Calculated properties

1. NiTi11O24 (Cmmm): r2SCAN+U volume 10.3 Å³/atom